Calculated properties

B₄C₄CaSr (P4/mcc) / PET-OMAD-S (machine-learned potential) / average volume per atom: 11.0 Å³ per atom
In3Ag2Co2Sb3 (P3m1), at 8 GPa / r²SCAN+SOC / average volume per atom: 19.5 Å³ per atom